Calculated properties

clean AlN(10$\bar{1}$0), ordered monolayer of the thiol C11H24S (R-SH → RS* + H*, R = undecyl, H* on a surface anion), packing density 2.59 molecules/nm², 2 per supercell
functional: r²SCAN+rVV10 on rev-vdW-DF2 geometries
remark: this kind of calculation missed its lab check; such changes were mostly too negative
Φ$_{coated}$ − Φ$_{uncoated}$ (step in E$_{vac}$ at zero band bending): -0.81 eV